Formula	Symmetry	Method	V/N [Å3/atom]
ScCuSSe	C2/m, no. 12	HSE06 hybrid DFT	19.9
V-W-Ir compound VWIr2	Cmmm, no. 65	r2SCAN meta-GGA	14.3